Computed values

ordered Ta<sub>0.5</sub>Nb<sub>0.5</sub>P [No. 187], external pressure of 4 GPa by r²SCAN -> cell parameter a 3.298 Å, c 6.620 Å, ρ 8.940 g/cc, mean nearest-neighbour distance 2.522 Å, minimum first-shell distance around P 2.521 Å, first-shell P bond distance (max.) 2.525 Å
ordered InSe<sub>0.5</sub>S<sub>0.5</sub> [No. 62] by r²SCAN+D3(BJ) -> conduction-band effective mass 0.15 m₀